Simulation summary

baddeleyite-type hafnia, H–F complex (H_i–F_i), charge +1, spin 1/2, about C1 symmetry, nucleus: Hf with 7 O at 2.05 to 2.24 Å, 3.06 Å from the atom with the most spin
functional: r2SCAN on HSE06 geometries
remark: the isotropic part lacks core polarization
¹⁷⁷Hf isotropic hyperfine parameter a_iso: -5.86 MHz
dipolar ¹⁷⁷Hf hyperfine coupling constant T (A∥ = a_iso + 2T): -0.18 MHz